When substitutional Pb on the Bi site (PbBi) (4-fold site) in Pt₂Bi₃ (space group P6₃/mmc) (dopant: Pb, 4.17%) is calculated with PBEsol, the cell length a is 4.635 Å, the lattice parameter c is 13.14 Å, the mean distance between the dopant and its 4 nearest neighbours is 2.868 Å and the per-atom volume change ΔV/V0 is -0.117 %.

We ran PBE on substitutional Ga on the Al site (GaAl) in ZnAl₂ (space group P-3m1) (-3% biaxial strain in the (0001) plane (cubic {111}), 5.56% Ga substitution) and found that its cell length a is 2.741 Å, its lattice parameter c is 7.187 Å, its mean distance between the dopant and its 12 nearest neighbours is 2.820 Å and its per-atom volume change ΔV/V0 is 0.449 %.

When As substituting for S (site 1 of 3) in SnGeS3Se (space group P1) (1 in 18) is calculated with r2SCAN, the cell length a is 5.798 Å, the cell parameter along the b axis is 5.884 Å, the lattice parameter c is 6.278 Å, the mean distance between the dopant and its 2 nearest neighbours is 2.521 Å and the per-atom volume change ΔV/V0 is -0.217 %.

In experiments on Al2O3 (phase not stated), the density is 4 g/cm³ (300 K). We ran PBE on Al₂O₃ (space group R-3) and found that its cell length a is 4.850 Å, its lattice parameter c is 13.56 Å, its crystal density is 3.677 g/cm³, its average nearest-neighbour interatomic distance is 1.865 Å and its average bond length from Al to its 6 closest atoms is 1.936 Å.